Simulation summary

When CH₂NH* dissociating to CH₂N* + H* on Al/Cu-terminated η2-CuAl(001) (b < c < a) is calculated with harmonic transition-state theory on RPBE//rev-vdW-DF2, the log10 of the rate constant of the forward reaction in s⁻¹ at 200 °C is -1.6, the log10 of the rate constant of the forward reaction in s⁻¹ at 300 °C is 1.4, the log10 of the rate constant of the forward reaction in s⁻¹ at 400 °C is 3.4, the log10(k_rev/s⁻¹) at 300 °C, per site at unit coverages is 3.0 and the log10 of the reactive sticking coefficient at 300 °C is -3.9.
We ran r2SCAN+rVV10 on a single Zn adatom on monolayer MoS₂ (adsorption only, no surface reaction) (remark: this method missed its lab check) and found that its single-atom adsorption strength relative to the gas-phase atom (higher = more strongly bound) is 0.19 eV.
When the reaction Ru(acac)2(CO)2* → Ru(acac)2(CO)* + CO* on Ru/Si-terminated CsCl-type RuSi(110) (acac: acetylacetonate) is calculated with rev-vdW-DF2, the zero-point energy correction to the forward activation energy is -0.01 eV.
When an O atom (bonded to 3 Ga; 2.92 Å from the defect) at an O vacancy (charge 0; the missing O was bonded to 1 In and 2 Ga; nearest metals In at 1.4 Å, Ga at 1.5 Å, Ga at 2.5 Å, In at 3.4 Å and Ga at 3.6 Å) in amorphous In-Ga-O with In:Ga = 1:5 is calculated with r2SCAN meta-GGA (remark: such values missed their lab check; a learned potential made the glass), the ¹⁷O QCC (C_Q) is 5.38 MHz and the asymmetry parameter of the nuclear quadrupole interaction is 0.54.
We ran HSE06 on r2SCAN geometries on cadmium on the boron sublattice at the B-core 30° Shockley partial dislocation in boron arsenide (BAs) (F4̄3m, no. 216) (Burgers vector 1/6⟨112⟩, line along ⟨110⟩, glide plane (111), core structure: glide set, with its core atoms paired along the line, one defect per 13.5 Å of line) (remark: the same calculation in r2SCAN missed its lab check in Si; includes the potential of a charged line, which depends on the cell) and found that its defect–dislocation interaction energy, attraction counted as positive, Fermi energy 0.12 eV above the valence band edge is 1.62 eV and its defect–dislocation interaction energy, attraction counted as positive, Fermi energy 1.16 eV above the valence band edge is 1.03 eV.
We ran LAK on r2SCAN geometries on an In atom (bonded to 6 O at 2.01 to 2.38 Å) in amorphous In-Ga-O with In:Ga = 3:1 (quenched structure 5, no defects) (remark: such values missed their lab check, which had only other elements; a learned potential made the glass) and found that its ¹¹⁵In C_Q is -325 MHz.
We ran PBEsol ΔSCF on HSE06 geometries on an O atom (bonded to 1 Al at 1.80 Å and 2 Hf at 2.08 to 2.24 Å; 2.4 Å from the defect's centre; 0.8 Å into the amorphous HfO2 from the interface) at interstitial H (charge -1; 0.2 Å into the amorphous HfO2 from the interface) in a stack of amorphous HfO2 on amorphous Al2O3 (remark: atoms' shifts narrowly missed their lab check; one small model of the interface; includes a wider rearrangement of the stack) and found that its ΔEB(O 1s) referenced to the average line position inside the a-HfO₂ layer without the defect is 0.03 eV, its O 1s core-level shift in the initial-state approximation, relative to the average for atoms inside the amorphous HfO₂ in the absence of the defect is -0.23 eV and its O 1s CLS, screening part (ref. mean line inside defect-free a-HfO₂) is 0.26 eV.
We ran r2SCAN ΔSCF on r2SCAN+rVV10 geometries on a W atom (in F4W; bonded to 4 F, and to 3 O of the surface) of the adsorbed product of the step O-H* + O-WF5* → (O)2WF4* + HF (earlier: WF6 binds at O-H and loses F as HF) on α-Al₂O₃ (0001) (hydroxylated, bridging OH: 15.3 nm⁻²) (coverage = 0.73/nm2) (remark: not checked against measurements; the product may have lower forms; less sure for a transition metal in a compound) and found that its initial-state contribution to the tungsten 4f7/2 chemical shift from tungsten with 6 bonded fluorine neighbours in WF₆ vapour is -3.23 eV.